compound & space group & case & theory & remark & result \\
\hline
one Cu atom on free-standing pristine hexagonal bilayer SiO2 & - & at its deepest site & r2SCAN+rVV10 & - & magnitude of z relative to the sheet midplane 0.01 angstrom; Bader partial charge of copper 0.11 e; Hirshfeld-partitioned spin magnetization on Cu 0.59 μB; total spin moment of the cell 1 μB; distance of closest approach between Cu and O atoms 3.06 angstrom; distance of closest approach between Cu and Si atoms 3.44 angstrom \\
amorphous Al$_{2}$O$_{3}$ with 7.2 OH/nm² & - & inhibitor layer of methanethiol (bound by MeSH + OH* → CH3S* + H2O), 1.11 nm² periodic slab model & r2SCAN+rVV10 & this method missed its lab check on layers' densities and losses; one patch of a glass that a learned potential made; the full layer is unfavourable at 200 °C and 100 Pa; the slab has a lower form & mean reaction energy of the molecules added between 3.6 and 4.5 per nm² 0.35 eV; mean reaction energy of the molecules added between 4.5 and 5.4 per nm² 0.74 eV \\
gas-phase reaction B(OH)3 → B(OH)2 + OH & - & - & a collision-limit estimate on r2SCAN-D4//PBE0-D3(BJ) & not checked against measurements & upper bound on log10(k∞/s⁻¹) at 200 °C -46.2; upper bound on log10(k∞/s⁻¹) at 300 °C -34.9; upper bound on log10(k∞/s⁻¹) at 400 °C -27.0 \\
diamond cubic Si & - & substitutional Mg, charge 0, spin 1, about C3v symmetry, nucleus: Si with 4 Si at 2.35 to 2.36 Å, 3.69 Å from the atom with the most spin, mean of 6 alike & r2SCAN on HSE06 geometries & the isotropic part lacks core polarization & Si-29 contact hyperfine constant -8.49 MHz; ²⁹Si anisotropic HFCC A$_{aniso}$ (A∥ = A$_{iso}$ + 2A_aniso) -2.31 MHz \\
interstitial Cl in amorphous In-Ga-Zn oxide (In:Ga:Zn = 1:3:6) & - & charge -1, as a chloride ion, with Cl bonded to Zn at 2.41 Å, Zn at 2.41 Å, Zn at 2.48 Å & r2SCAN & a learned potential made the glass & highest harmonic LVM wavenumber of the defect in a rigid host 271 1/cm; Bader effective charge of that Cl -0.68 e \\
MFM capacitor at V = 0 (film: Pca21 Hf$_{0.5}$Zr$_{0.5}$O$_{2}$ (001), both electrodes: Mo (110)) & - & 8 cation monolayers, ordered alloy, bcc Mo epitaxially strained to the film, abrupt interfaces, single domain, cubic fluorite reference for P, modified top interface (outermost cations all Al, 1/2 O vacancies per outermost cation), P directed from the film into the top electrode & TASK on r2SCAN+rVV10 geometries & the same calculation in HSE06 missed its lab check & Schottky barrier for electrons Φ$_{Bn}$ (P away from the contact) 1.85 eV; electron barrier height for polarization directed toward the interface 1.15 eV; φ$_{Bp}$ at the interface where P points from the electrode into the film 3.47 eV; hole SBH at the interface on the head side of the polarization vector 4.17 eV \\
the reaction Al(N(CH3)2)* + H* → Al* + HN(CH3)2* on Al/Rh-terminated RhAl(110) & - & - & rev-vdW-DF2 & this method missed its lab check; the saddle is only one stage's, and another may be higher; DFT didn't follow the whole path & activation energy relative to the separately adsorbed reactants 1.17 eV \\
gas-phase dissociation MoO2(OEt)⁻ → MoO2⁻ + OEt & - & - & ωB97M-V//ωB97X-D3(BJ) & not checked against measurements; a structure keeps a stray imaginary mode & reaction energy for dissociation at 0 K 4.21 eV \\
gas-phase dissociative ionization e⁻ + GaMe(PH3) → GaMe + PH3⁺ + 2 e⁻ & - & - & PBE0-D3(BJ)//ωB97X-D3(BJ) & not checked against measurements & thermochemical threshold E$_{th}$(0 K) 9.88 eV \\
a-InGaZnO$_{4}$ at a low density of 4.75 g/cm³ & - & O atom (bonded to 3 Ga; 2.81 Å from the defect) at interstitial H (charge -1; as H on metal; nearest metals Ga at 1.5 Å, Ga at 3.6 Å, Ga at 3.6 Å and Zn at 3.9 Å) & LAK on r2SCAN geometries & such values missed their lab check; a learned potential made the glass; usually not the lowest form at this charge & ¹⁷O quadrupolar coupling constant C_Q 5.21 MHz \\
*AlCl3 + *ScI3 → *AlCl3I + *ScI2 on the mixed Al/Sc-terminated Al3Sc(111) surface & - & - & harmonic transition-state theory on rev-vdW-DF2 & this method missed its lab check on barriers; only an estimate, as no saddle converged; further bonds break past the saddle & log₁₀(k$_{1}$/s⁻¹), forward step, per site with θ = 1 for each adsorbed reactant, T = 200 °C -1.3; log₁₀(k$_{1}$/s⁻¹), forward step, per site with θ = 1 for each adsorbed reactant, T = 300 °C 1.3; log₁₀(k$_{1}$/s⁻¹), forward step, per site with θ = 1 for each adsorbed reactant, T = 400 °C 3.0; log10 of the reverse rate constant in s⁻¹ at 300 °C, per site at unit coverages 13.1 \\
Cu & #225 & substitutional Al-Ti pair (both on Cu sites), periodic simulation cell of 108 sites & r2SCAN & this method missed its lab check on indium's pairs in Cu and Ag & binding energy E$_{b}$ in the most energetically favorable arrangement identified (positive values indicate attraction) 0.046 eV \\
amorphous HfO$_{2}$ with 6.7 OH/nm² & - & reaction O-[C3H9Si]* + HfCp2Cl2 → O-Hf(C5H5)2Cl* + [C3H9Si]Cl (HfCp2Cl2 = dichlorobis(cyclopentadienyl)hafnium) at a full inhibitor layer of (dimethylamino)trimethylsilane (bound by SiMe3(NMe2) + H* → SiC3H9* + C2H7N; 2.5 per nm²), 1.19 nm² periodic slab model & rev-vdW-DF2//r2SCAN+rVV10 & not checked against measurements; a higher saddle may lie on the way; an unconfirmed saddle; one patch of a glass that a learned potential made & E$_{TS}$ relative to the separated reactants 2.81 eV; transition-state energy relative to the adsorbed state 3.47 eV \\
gas-phase electron-impact dissociative ionization e + MoCl(NH$_{2}$) → Mo(NH$_{2}$)⁺ + Cl + 2e & - & - & ωB97M-V//ωB97X-D3(BJ) & not checked against measurements & thermochemical threshold E$_{th}$(0 K) 11.20 eV \\
threefold-coordinated Si with two C and one N neighbours and an unpaired dangling bond, near the nitrided SiO$_{2}$/4H-SiC(11$\bar{2}$0) interface & - & 0.6 Å into the 4H-SiC from interface 1, total charge 0, reaction: Si• + HCl → Si-Cl + H & HISS & one path at one site in one model; the start is hardly a minimum; the reactants have a lower arrangement; not checked against measurements & barrier for the forward reaction 0.01 eV \\
ZrSiO4 & I41/amd & F on O's site & HSE06 & this method missed its lab check & highest thermodynamically stable charge state 1 e; lower limit of the stable charge states -1 e \\